First-principles data

Within r2SCAN on r2SCAN+rVV10 geometries, a Cl atom (bonded to 2 In of the surface) of reacted SiMe3Cl (split into C3H9Si (on O) and Cl (on In)) on clean In2O3(111) (bixbyite, space group Ia-3) (adsorbed at a surface density of 0.56 × 10¹⁴ per cm²) (remark: other products may be lower) is found to have a Bader charge of Cl (ground state) of -0.67 e, a Bader charge of Cl (with the core hole, counting its charge) of 0.02 e and an adsorbate's gain of Bader electrons with the core hole (which overstates the charge transfer) of 0.27. Within r2SCAN+rVV10, Si2H6 adsorbed on buckled-dimer p(2×2) phase of the clean Si0.5Ge0.5 (100) face (in-plane cell area 1.22 nm²) (remark: not checked against measurements; one random arrangement of the alloy) is found to have a molecular adsorption energy (negative if bound) of -0.63 eV. a cluster of 3 Ir atoms on the bare IrO2(110) surface (lowest in energy among the heaped or upright isomers) was studied in r2SCAN+rVV10 (remark: the thin slab distorts), where its shortest Ir-Ir distance within the cluster equals 2.35 Å, its shortest distance to a surface O atom equals 2.01 Å, its net Bader charge on the cluster equals 0.88 e, its net Hirshfeld spin moment on the cluster equals 2.1 μB and its adhesion energy against the free cluster frozen in this shape (positive if bound) equals 8.37 eV. Within rev-vdW-DF2, the band of the symmetric C-H stretch of CH3 bonded to C (one mode per cell) at the reacting site after the step O-H* + ZnEt2 → O-ZnEt* + C2H6 on hydroxylated (-111) surface of monoclinic HfO2 with 2.3 terminal OH/nm² and 2.3 bridging OH/nm² (1.3 nm² per periodic cell) (remark: not checked against measurements; the product may have lower forms) is found to have an infrared intensity (per cell, field normal to the surface) of 0.9 km/mol. the aqueous-phase reaction of HF plus H3O⁺ with the zirconium silicate model cluster Zr(OH)3–OSi(OH)3 that breaks the Zr–O bond (3 additional explicit water molecules, 1 M preassociated etchant, incoming ligand binds to the metal first) was studied in PBE0-D3(BJ)/SMD//B3LYP-D4 (remark: this method missed its lab check; includes the metal's uptake of water; the metal may hold too few waters; forms with a further bridge, which can be much lower, were left out), where its Gibbs energy of the product complex relative to the separated reactants (25 °C) equals -68.6 kJ/mol. An ordered monolayer of the phosphonic acid C8H19O3P (R-PO(OH)2 → RPO3* + H2, R = octyl) on bare Ru(0001) was studied in rev-vdW-DF2 (remark: this kind of calculation missed its lab check), where its packing density with the lowest energy per molecule (out of 3.17, 3.97 and 4.54) equals 3.97 molecules/nm². Within LAK on r2SCAN geometries, an In atom (bonded to 5 O; 3.67 Å from the defect) at an O vacancy (charge +2; the missing O was bonded to 1 In and 2 Ga; nearest metals In at 2.2 Å, Ga at 2.2 Å, Ga at 2.3 Å, In at 3.4 Å and Zn at 3.4 Å) in amorphous In-Ga-Zn oxide (In:Ga:Zn = 2:3:1) (remark: such values missed their lab check, which had only other elements; a learned potential made the glass) is found to have a quadrupole coupling C_Q of ¹¹⁵In of 162 MHz. The band of the Si-O stretch of O bonded to Hf and Si (mixed with the Hf-O stretch of O bonded to Hf and Si; motion of the slab's own bonds; one mode per cell) at the reacting site after the step O-H* + HfCp(NMe2)3 → O-Hf(C5H5)(NMe2)2* + HNMe2 on (101) surface of α-cristobalite SiO2 with 4.9 Q³ silanols/nm² (1.6 nm² per periodic cell) was studied in r2SCAN+rVV10 (remark: not checked against measurements; the product may have lower forms), where its infrared intensity (per cell, field normal to the surface) equals 380 km/mol. RuO4 adsorbed on a full inhibitor layer of pivalic acid (bound by tBuCOOH → C5H9O2* + ½ H2; 3.9 per nm²), less one molecule per cell, on pristine (100) surface of TiN (1.78 nm² surface unit cell, gas-phase pressure of 10 Pa) was studied in transition-state theory on rev-vdW-DF2//r2SCAN+rVV10 (remark: not checked against measurements; its electronic state is in doubt; with estimated vibrations), where its log10 of the equilibrium fractional coverage by the intact molecule, ignoring reactions (250 °C) equals 0.0. Ga migration by the interstitial mechanism in C [Fd-3m] (path: the lowest for long-range travel along one line, charge +1) was studied in PBEsol (remark: a rival form or path lies close; the same calculation in r2SCAN missed its lab check), where its migration volume (positive if pressure raises the barrier) equals -0.3 Å³, its slope of the migration barrier with tensile biaxial strain in the (001) plane (minimum over orientations) equals -79 meV/%, its slope of the migration barrier with tensile biaxial strain in the (001) plane (maximum over orientations) equals 61 meV/%, its slope of the migration barrier with tensile strain under uniaxial stress along [110] (minimum over orientations) equals -454 meV/% and its slope of the migration barrier with tensile strain under uniaxial stress along [110] (maximum over orientations) equals 376 meV/%. the gas-phase reaction CoCl2(NHMe2) → CoCl2 + HNMe2 was studied in PBE0-D3(BJ), where its Co-N distance to the leaving ligand in the reactant equals 2.064 Å, its total Wiberg-Mayer bond order to the leaving ligand equals 0.30, its relaxed force constant of the bond that breaks equals 122 N/m, its Bader charge on the leaving ligand in the reactant equals 0.15 e and its electronic dissociation energy to unrelaxed fragments equals 154 kJ/mol. Within RPBE on r2SCAN+rVV10 geometries, In (single atom) / free-standing pristine 1L GaSe (remark: the same calculation in r2SCAN+rVV10 missed its lab check) is found to have a binding energy (at its deepest site, against the free atom, positive if bound) of 0.43 eV and an energy relative to the free atom (at the transition state for passing through) of 2.22 eV. Within B2GP-PLYP-D3(BJ)//ωB97X-D3(BJ), the gas-phase dissociation ZnEt2(NCMe) → ZnEt(NCMe) + C2H5 (NCMe: acetonitrile) (remark: not checked against measurements) is found to have a bond dissociation energy at 0 K of 2.87 eV. An O atom (bonded to 4 In; 3.18 Å from the defect) at an O vacancy holding one H (charge -1; as H on metal; the missing O was bonded to 1 In and 2 Zn; nearest metals Zn at 1.9 Å, In at 2.2 Å, Zn at 2.4 Å, Ga at 3.0 Å and Zn at 3.5 Å) in amorphous-phase InGaZnO4 was studied in r2SCAN (remark: not checked against measurements; a learned potential made the glass; metals trap two of the electrons, and in HSE06 such forms are almost never as stable as charge +1; without the cell's charged background, about 0.2 eV higher per unit of positive charge; with the core hole its sign may differ), where its initial-state O 1s binding-energy shift (relative to its element's mean in the defect-free film) equals 0.06 eV and its initial-state O 1s binding-energy shift (relative to the same atom without the defect) equals 0.06 eV. The etch step *WI3 + *I → WI4(g) (the W is an adatom, and takes I from the terrace) on W(110) with its terrace covered by 0.9 I per nm² (1.13 nm² slab cell) was studied in rev-vdW-DF2//r2SCAN+rVV10 (remark: not checked against measurements; the open-shell product is less sure), where its desorption energy of the gaseous product (from its lowest adsorbed form found) equals 7.18 eV. Within PBEsol + non-self-consistent spin-orbit coupling on rescaled r2SCAN geometries, a freestanding 1.82 nm thick membrane with (111) surface orientation, made of molybdenum [Im-3m] (d = 20 ML, current parallel to [10-1], T = 300 K) (remark: not checked against measurements) is found to have a ballistic conductance per width (Fermi level shifted by -0.2 eV) of 11.8 G₀/nm, a ballistic conductance per width (Fermi level shifted by -0.1 eV) of 10.0 G₀/nm, a ballistic conductance per width (Fermi level shifted by +0.1 eV) of 9.45 G₀/nm and a ballistic conductance per width (Fermi level shifted by +0.2 eV) of 10.6 G₀/nm. The reaction Si-C + H2 → Si-H + H-C of one molecule with one Si-C bond in amorphous SiC:H with a hydrogen content of 42 at.% (simulation cell Si40C44H60) (at one 1.94 Å bond picked for a low transition state, with the attacked Si bonded to 3 C and 1 Si, and the leaving C to 1 H and 3 Si at angles of 105°, 111° and 112° to the bond) was studied in PBE0-D3(BJ) on r2SCAN+rVV10 geometries (remark: barely checked against measurements; the glass is a bond-switching model; other bonds change too; probably about 0.2 eV too low, to judge by coupled cluster on molecules), where its transition-state energy (relative to the free gas and the empty glass) equals 1.92 eV and its activation barrier (from the molecule's lowest state beside the bond) equals 1.32 eV. Within B3LYP-D4/C-PCM, the transition state in the aqueous cleavage of the Ga-N bond of GaCl2(H2O)-NH2 (a cluster model of GaN) by water (3 further explicit waters, in pure water, hydrolysis; at this point: Ga-N breaks) is found to have a Ga-N distance (bond to the leaving group) of 2.951 Å and a magnitude of the imaginary frequency of 142 cm-1. Within scalar-relativistic r2SCAN, a pair of neutral C and I atoms in vacuum (head-on approach along the lowest potential curve found, at the stated c.m. energy) (remark: not checked against measurements) is found to have a distance of closest approach (at 1 eV) of 1.559 Å, a distance of closest approach (at 3 eV) of 1.494 Å, a distance of closest approach (at 10 eV) of 1.355 Å, a distance of closest approach (at 30 eV) of 1.165 Å, a distance of closest approach (at 100 eV) of 0.899 Å and a distance of closest approach (at 300 eV) of 0.656 Å. Within r2SCAN + harmonic transition-state theory, host O atom near the interface of a-Al2O3 on a-InGaZn4O7 (0.4 Å into the amorphous Al2O3 from interface 2, total charge +1, reaction: O-H → H on another O, sought towards the channel's middle) (remark: one path at one site in one model; only H's modes are counted; no tunnelling; not checked against measurements) is found to have a kinetic isotope effect on the forward rate, hydrogen over deuterium (at 125 °C) of 3.9, a kinetic isotope effect on the forward rate, hydrogen over deuterium (at 400 °C) of 2.4, a kinetic isotope effect on the reverse rate, hydrogen over deuterium (at 125 °C) of 3.7 and a kinetic isotope effect on the reverse rate, hydrogen over deuterium (at 400 °C) of 2.4. An O atom (bonded to 2 In and 2 Ga; 3.53 Å from the defect) at interstitial H (charge +1; as a hydroxyl; nearest metals Ga at 2.5 Å, Ga at 2.6 Å, Ga at 2.6 Å, In at 2.8 Å and In at 2.9 Å) in non-crystalline In-Ga oxide of metal composition In:Ga = 2:1 was studied in r2SCAN (remark: not checked against measurements; a learned potential made the glass; without the cell's charged background, about 0.2 eV higher per unit of positive charge; with the core hole its sign may differ), where its initial-state O 1s binding-energy shift (relative to its element's mean in the defect-free film) equals 0.18 eV and its initial-state O 1s binding-energy shift (relative to the same atom without the defect) equals 0.10 eV. Within RPBE, the Σ5 (310)[001] symmetric tilt grain boundary in CsCl-type RuAl containing interstitial O (solute concentration at the boundary of 1 atom/0.84 nm²) (remark: not checked against measurements) is found to have a segregation energy from an interstitial site in bulk RuAl (negative if bound) (most stable site) of -1.73 eV. P on the O site (P_O) in β-gallium oxide (4i Wyckoff site, 3 Ga neighbours, mean distance 1.87 Å) was studied in HSE06 (remark: an unsure finite-size correction; the host's gap may be too narrow; not checked against measurements), where its transition level above valence band (+5/+1) equals 2.01 eV and its transition level below conduction band (+5/+1) equals 2.21 eV. Within rev-vdW-DF2, the reaction cyclo[CCHCHCHCHCH]* → cyclo[CCCHCHCHCH]* + H* on Mo/N-terminated β-Mo2N(001) (remark: this method missed its lab check) is found to have an activation barrier from the adsorbed reactant of 0.42 eV.